First-principles data

(0001) surface of ruthenium, initially bare, with 4.0 oxygen atoms added per square nanometer, recoil ejection of Ru from the surface, kick along the outward normal to the Ru atom, which has 9 Ru-Ru and 1 Ru-O bonds to the surface and lies 1.13 Å below the highest atom, 0.76 nm² cell at 0 K, one trajectory after a recoil of 9.804 eV by r2SCAN molecular dynamics -> Ru rise (t = 13.74 fs) 0.58 Å, Ru rise (t = 25.51 fs) 1.02 Å, Ru rise (t = 40.89 fs) 1.55 Å, Ru rise (t = 58.16 fs) 2.08 Å, Ru rise (t = 76.16 fs) 2.55 Å, Ru rise (t = 97.16 fs) 3.01 Å